Computed values

N2ScZr (space group P4/mmm), (110) surface, slab thickness = 6.8 Å by r2SCAN → density of states within about 0.2 eV of the Fermi energy 0.204 states/eV per atom
C2N3Sc8 (space group C2/m) by PBEsol → bulk modulus K 124 GPa